Task: estimate the r2SCANh result for RbTl2NbSe4 (space group I-42m) (at p = 3 GPa).
Answer: computed Eg (direct) 2.463 eV